hydroxylated α-Al2O3(0001), with 15.3 bridging OH per nm², band of the O-H stretch of OH bonded to two Al (the lower in wavenumber of 2 such; one mode per cell) at the reacting site before the step O-H* + SiH2Cl2 → O-SiH2Cl* + HCl, 1.4 nm² cell by rev-vdW-DF2 (remark: such values missed their lab check in r2SCAN+rVV10) => harmonic vibrational frequency 3672 cm^-1
otherwise H-covered Si(001)-2×1, band of the wag of SbH2 bonded to Ge (one mode per cell) at the reacting site after the step SbH3(g) → SbH2* + H* (at the two atoms of one dimer (bare Ge and bare Ge)), 2.4 nm² cell by GGA-PBEsol (remark: the product may have lower forms) => harmonic vibrational frequency 474 cm^-1
4H-silicon carbide, defect pair of a B-on-C substitution and F at an interstitial site, 4H polytype, charge 0, Cs symmetry, local vibrational mode: the 2nd highest of 2, in a phonon gap by PBEsol at r2SCAN's lattice (remark: its lab check passed, but had no case like this) => harmonic frequency 659 cm^-1
cubic indium sesquioxide, defect pair of a Ga-on-In substitution and a native O interstitial, charge +2, C1 symmetry, local vibrational mode: the 2nd highest of 2, an asymmetric O-O-O stretch by PBEsol at r2SCAN's lattice (remark: its lab check passed, but had no case like this) => harmonic frequency 637 cm^-1